formula; symmetry; system; theory; remark; result
low-cristobalite SiO2(101) (single-silanol coverage: 4.9 nm⁻²); -; "band of the Si-O stretch of OH bonded to Si (mixed with the motion of the slab's own bonds; bend of OH bonded to Si; 2 modes per cell) at the reacting site before the step O-SiMe3* + InMe3 → O-InMe2* + SiMe4 (earlier: SiMe3(NMe2) binds at O-H and loses NMe2 as HNMe2), 1.6 nm² cell"; rev-vdW-DF2; such values missed their lab check in r2SCAN+rVV10; mean harmonic wavenumber weighted by IR intensity 948 cm-1
O-vacancy defect near the interface between GeO2 and Ge(001); -; 2.7 Å into the amorphous GeO2 from interface 1, at a site bonded to 2 Ge; HISS; "one site in one model; shallow levels aren't counted; includes a wider rearrangement of the stack; its rebonding leaves an atom further out short of a bond"; "stable charge state q for EF = EV (Ge) 0.00 e; thermodynamically stable charge state for EF at the Ge CBM -2 e"
clean rutile TiO2(110) surface; -; "etch step *Ti + *OH + HF(g) → *Ti-F + H2O(g) (HF turning OH into H2O; once the site has reacted with 1 HF), 1.15 nm² cell"; RPBE//r2SCAN+rVV10; "not checked against measurements; a better way to the gas may need less; sensitive to the slab's thickness"; E_des(product) 0.74 eV
CoAl (cobalt aluminide); Pm-3m, no. 221; bromine interstitial defect (Br_i), most stable site, Br next to 4 Co and 2 Al; r2SCAN; run without spin, though r2SCAN would give the crystal moments; "partial charge on bromine from Bader analysis -1.09 e; Bader atomic volume of bromine 16.1 Å3"
Ru substituting for Al at the Σ5 (210)[001] symmetric tilt grain boundary in CsCl-type NiAl; -; 1.36 solute atoms per nm²; r2SCAN; -; "shortest Ru–Al interatomic distance 2.60 Å; shortest Ru–Ni interatomic distance 2.60 Å; q_Bader(Ru solute) -1.68 e; normal expansion relative to the clean grain boundary -0.01 Å"
a-InGaZnO (In:Ga:Zn = 2:1:3); -; "O atom (neighbours Zn at 1.91 Å (which has 4 O), In at 2.06 Å (5 O), In at 2.14 Å (4 O); 3.15 Å from the defect) at an O vacancy (charge 0; the missing O was bonded to 1 In and 3 Zn; nearest metals In at 1.4 Å, Zn at 1.9 Å, Zn at 2.0 Å, Zn at 2.2 Å and Zn at 3.2 Å)"; HSE06 ΔSCF on r2SCAN geometries; "not checked against measurements; a learned potential made the glass"; ΔBE(O 1s) relative to the O mean in the defect-free film -0.36 eV
α-quartz GeO2; P3121; Si on Ge's site next to Y on Ge's site, charge -1, C1 symmetry, local vibrational mode: the 4th highest of 7, in a phonon gap; r2SCAN; "the structure may be metastable in r2SCAN; may lie within the host's longitudinal optical band"; "mode kinetic energy fraction on the defect Si 0.28; fraction of the mode's kinetic energy on an O atom 1.64 Å from the defect's Si (larger fraction of 2 such atoms) 0.22; fraction of the mode's kinetic energy on one O atom 1.58 Å from the defect Si atom 0.15; squared amplitude of the normalized mass-weighted eigenvector on a nearby Ge atom (larger value of 2 such atoms) 0.12; fractional contribution to the mode's kinetic energy from the smaller contributor of 2 oxygen atoms 1.64 Å from the defect's silicon 0.04; fraction of the mode's kinetic energy on one O atom 1.65 Å from the defect Si atom 0.03"
gaseous BFCl; -; name: chlorofluoroboron; G0W0@ωB97X-D3(BJ)//ωB97X-D3(BJ); not checked against measurements; "BE of occupied level 7 (levels counted from the highest, degeneracies grouped) 17.5 eV; BE of occupied level 8 (levels counted from the highest, degeneracies grouped) 17.5 eV; BE of occupied level 9 (levels counted from the highest, degeneracies grouped) 17.9 eV; BE of occupied level 10 (levels counted from the highest, degeneracies grouped) 20.2 eV; BE of occupied level 11 (levels counted from the highest, degeneracies grouped) 26.5 eV; BE of occupied level 12 (levels counted from the highest, degeneracies grouped) 39.0 eV"
Al7 B1 N8; Cm, no. 8; beryllium atom occupying an aluminum lattice site (Be_Al), an ordered alloy, on the 4b site with 4 N neighbours at a mean 1.90 Å; r2SCAN; -; "nearest-neighbour Be–N distance, charge state +2 1.63 Å; beryllium displacement from the lattice site in the +2 charge state 0.24 Å; nearest-neighbour Be–N distance, charge state +1 1.68 Å; beryllium displacement from the lattice site in the +1 charge state 0.13 Å"
polar orthorhombic (Pca21) Hf0.5Zr0.5O2 with Er on 6.25% of the cation sites and compensating vacancies on 1.56% of the O sites; -; clamped to the polar phase's (111) plane at 0% biaxial strain, in its own lowest orientation, one quasi-random Hf15Zr15Er2O63 cell; PBEsol; not checked against measurements; "pseudocubic lattice parameter, shortest axis 5.050 Å; median of the three pseudocubic lattice parameters 5.090 Å; largest pseudocubic lattice parameter 5.246 Å"
InGaZnO4 (IGZO); P2/m, no. 10; silicon-lithium pair (Si_Ga–Li_Zn), with its cations ordered, net spin 1 μB at charge +1 and 0 μB at charge 0; HISS; this method missed its lab check; "(+/0) level relative to the valence band maximum 0.98 eV; (+/0) level's depth below the conduction band minimum 3.07 eV"
Rh interstitial in a-ZrSiO4; -; charge +1, Fermi level at mid-gap, mean over cells' lowest sites; r2SCAN; "not checked against measurements; a learned potential made the glass"; "solution energy relative to bulk Rh 1.77 eV; solution energy relative to an isolated Rh atom -3.63 eV"